DFT results

Calculations on an In atom (with a share of the trapped electrons; neighbours O at 2.08, 2.16 and 2.22 Å; nearest metal In at 2.86 Å; 2.65 Å from the defect) at interstitial H (charge -1; as a hydroxyl; nearest metals Zn at 2.4 Å, In at 2.6 Å, In at 3.0 Å, Ga at 3.2 Å and Ga at 3.2 Å) in reduced-density amorphous InGaZnO$_{4}$ (ρ = 5.24 g cm⁻³) with LAK ΔSCF on r2SCAN geometries (remark: not checked against measurements; a learned potential made the glass; metals trap two of the electrons, and in HSE06 such forms are almost never as stable as charge +1; includes a lasting rearrangement of the glass; without the cell's charged background, about 0.2 eV higher per unit of positive charge) yield a core-level In 3d binding-energy shift (relative to its element's mean in the defect-free film) of 0.23 eV.